Computed values

At the RPBE on r²SCAN geometries level, gallium diffusing by the vacancy mechanism in tetragonal Si2W (I4/mmm, #139) (substitutional on the Si site, paired with V_Si) (remark: the same calculation in r2SCAN missed its lab check; may not be converged with the cell's size) shows an activation energy for diffusion with a frozen-in vacancy concentration of 0.77 eV.